Calculated properties

When K3MnCrO8 (R3m, #160) is calculated with HSE06 hybrid DFT, the calculated VBM–CBM gap is 2.05 eV.